We ran ωB97M-V//ωB97X-D3(BJ) on the gas-phase dissociation Re(OH)4⁺ → Re(OH)3⁺ + OH (remark: not checked against measurements; a ground state's spin is unsure) and found that its dissociation energy at 0 K is 3.73 eV.
We ran ωB97M-V//ωB97X-D3(BJ) on the gas-phase dissociation AlCl(NMe2)⁻ → Al(NMe2) + Cl⁻ (remark: not checked against measurements) and found that its dissociation energy at 0 K is 1.46 eV.
We ran ωB97M-V//ωB97X-D3(BJ) on the gas-phase dissociation NiI2⁻ → NiI⁻ + I (remark: not checked against measurements; a ground state's spin is unsure) and found that its dissociation energy at 0 K is 4.30 eV.
We ran ωB97M-V//ωB97X-D3(BJ) on the gas-phase dissociation ZrCl3(dmp)⁺ → ZrCl3 + dmp⁺ (rearranged) (dmp: 3-dimethylaminopropyl) (remark: not checked against measurements) and found that its dissociation energy at 0 K is 0.73 eV.
When the gas-phase fragmentation [BH3(CO)]⁺ (rearranged structure) → H⁺ + BH2(CO) is calculated with ωB97M-V//ωB97X-D3(BJ) (remark: not checked against measurements), the dissociation energy at 0 K is 6.20 eV.
When the unimolecular gas-phase decomposition of the rearranged CHFBrI monocation to CHBrI⁺ + F is calculated with ωB97M-V//ωB97X-D3(BJ) (remark: not checked against measurements), the dissociation energy at 0 K is 2.80 eV.
When the dissociation of gaseous TaOF3⁺ into TaOF2 and F⁺ is calculated with ωB97M-V//ωB97X-D3(BJ) (remark: not checked against measurements), the dissociation energy at 0 K is 12.16 eV.
We ran ωB97M-V//ωB97X-D3(BJ) on the gas-phase dissociation AlMe3⁺ → AlMe2 + CH3⁺ (remark: not checked against measurements) and found that its dissociation energy at 0 K is 4.47 eV.
When the gas-phase dissociation Hacac⁺ → CH3C(OH)CHCO + CH3⁺ (parent molecule: acetylacetone (enol)) is calculated with ωB97M-V//ωB97X-D3(BJ) (remark: not checked against measurements), the dissociation energy at 0 K is 4.86 eV.
We ran ωB97M-V//ωB97X-D3(BJ) on the gas-phase dissociation Al(EtCp)⁺ → Al + EtCp⁺ (remark: not checked against measurements; a ground state's spin is unsure) and found that its dissociation energy at 0 K is 4.44 eV.
When the F⁻ + WF4(OH) dissociation channel of isolated WF5(OH)⁻ is calculated with ωB97M-V//ωB97X-D3(BJ) (remark: not checked against measurements), the dissociation energy at 0 K is 4.18 eV.
When the gas-phase dissociation FeI2(CO)3⁻ → FeI(CO)3⁻ + I is calculated with ωB97M-V//ωB97X-D3(BJ) (remark: not checked against measurements; a ground state's spin is unsure), the dissociation energy at 0 K is 2.19 eV.
When the dissociation of gaseous GaFCl⁺ into GaCl and F⁺ is calculated with ωB97M-V//ωB97X-D3(BJ) (remark: not checked against measurements), the dissociation energy at 0 K is 11.81 eV.
When the gas-phase dissociation HfF4(NHMe2)⁺ (in loosely held pieces) → HfF3(NHMe2)⁺ + F is calculated with ωB97M-V//ωB97X-D3(BJ) (remark: not checked against measurements), the dissociation energy at 0 K is 3.50 eV.
When SbBr2⁻ formation by gas-phase elimination of atomic F from SbFBr2⁻ is calculated with ωB97M-V//ωB97X-D3(BJ) (remark: not checked against measurements; a ground state's spin is unsure), the dissociation energy at 0 K is 4.46 eV.
We ran ωB97M-V//ωB97X-D3(BJ) on the reaction SiCl(NH2)⁺(g) → SiCl⁺(g) + NH2(g) (remark: not checked against measurements) and found that its dissociation energy at 0 K is 2.68 eV.
When the gas-phase dissociation RhCp(C2Me2)(CO)⁺ → RhCp(CO) + MeC≡CMe⁺ (C2Me2: 2-butyne) is calculated with ωB97M-V//ωB97X-D3(BJ) (remark: not checked against measurements; a ground state's spin is unsure), the dissociation energy at 0 K is 4.30 eV.
We ran ωB97M-V//ωB97X-D3(BJ) on the gas-phase dissociation nBu⁻ → CH3CH2CH2CH⁻ + H (parent molecule: butyl radical) (remark: not checked against measurements; the ion is at best metastable) and found that its dissociation energy at 0 K is 3.99 eV.
We ran ωB97M-V//ωB97X-D3(BJ) on the gas-phase dissociation SiCl(NHMe)⁻ → Si(NHMe)⁻ + Cl (remark: not checked against measurements; a ground state's spin is unsure) and found that its dissociation energy at 0 K is 4.73 eV.
We ran ωB97M-V//ωB97X-D3(BJ) on the gas-phase dissociation Au(C2H4)⁻ (in loosely held pieces) → Au⁻ + C2H4 (remark: not checked against measurements; unsure, as CCSD(T) disagrees) and found that its dissociation energy at 0 K is 0.18 eV.
When the gas-phase dissociation Mo(NtBu)2Br2⁻ → Mo(NtBu)Br2 + NtBu⁻ is calculated with ωB97M-V//ωB97X-D3(BJ) (remark: not checked against measurements; the double hybrid and the other functionals disagree), the dissociation energy at 0 K is 5.84 eV.
We ran ωB97M-V//ωB97X-D3(BJ) on the F⁻ + WS dissociation channel of isolated WSF⁻ (remark: not checked against measurements; a ground state's spin is unsure) and found that its dissociation energy at 0 K is 4.76 eV.
When the gas-phase dissociation GeCl2(NMe2)2⁺ → GeCl2(NMe2) + NMe2⁺ is calculated with ωB97M-V//ωB97X-D3(BJ) (remark: not checked against measurements; a ground state's spin is unsure; the ion is taken intact, though it has a lower isomer), the dissociation energy at 0 K is 3.78 eV.
We ran ωB97M-V//ωB97X-D3(BJ) on the gas-phase dissociation AsF2Cl⁻ → AsF2 + Cl⁻ (remark: not checked against measurements) and found that its dissociation energy at 0 K is 1.13 eV.
When the H⁻ + CoHCl dissociation channel of isolated CoH2Cl⁻ is calculated with ωB97M-V//ωB97X-D3(BJ) (remark: not checked against measurements; unsure, as CCSD(T) disagrees), the dissociation energy at 0 K is 3.36 eV.
We ran ωB97M-V//ωB97X-D3(BJ) on the gas-phase dissociation SnMe3(CH2tBu)⁺ → SnMe2(CH2tBu) + CH3⁺ (remark: not checked against measurements) and found that its dissociation energy at 0 K is 4.61 eV.
When C2F3⁺ → CF2C⁺ + F (gas phase) (parent molecule: trifluorovinyl radical) is calculated with ωB97M-V//ωB97X-D3(BJ) (remark: not checked against measurements; a ground state's spin is unsure), the dissociation energy at 0 K is 5.25 eV.
When the gas-phase dissociation InMe2(OCH2CF3)⁻ → InMe2⁻ + OCH2CF3 is calculated with ωB97M-V//ωB97X-D3(BJ) (remark: not checked against measurements), the dissociation energy at 0 K is 3.24 eV.
We ran ωB97M-V//ωB97X-D3(BJ) on the gas-phase dissociation C3F8⁺ → n-C3F7 + F⁺ (parent molecule: octafluoropropane) (remark: not checked against measurements) and found that its dissociation energy at 0 K is 10.56 eV.
We ran ωB97M-V//ωB97X-D3(BJ) on the gas-phase dissociation GeH2(NH2)2⁺ → GeH(NH2)2⁺ + H (remark: not checked against measurements) and found that its dissociation energy at 0 K is 0.96 eV.
We ran ωB97M-V//ωB97X-D3(BJ) on the gas-phase dissociation MoO2I2⁺ → MoOI2⁺ + O (remark: not checked against measurements) and found that its dissociation energy at 0 K is 4.64 eV.
We ran ωB97M-V//ωB97X-D3(BJ) on the gas-phase dissociation MoBr4⁻ → MoBr3⁻ + Br (remark: not checked against measurements) and found that its dissociation energy at 0 K is 2.92 eV.